Calculated properties

r2SCAN+rVV10 predicts that NbWMoS6 (Cm) has a density of electronic states g(E) within roughly 0.2 eV on either side of the Fermi level of 0.307 states/eV per atom.

GGA-PBE gives mitrofanovite Pt3Te4 a density of electronic states g(E) within roughly 0.2 eV on either side of the Fermi level of 0.333 states/eV per atom.